With HSE06 hybrid DFT, we obtain for a (1 0 0) slab of monoclinic Sb6S2Te7 (#12) (8.3 Å thin film) an average distance from each atom to its closest neighbor of 2.677 Å, a height difference between the highest and lowest nuclei in the film of 7.319 Å and a shortest interatomic distance d_min of 2.446 Å.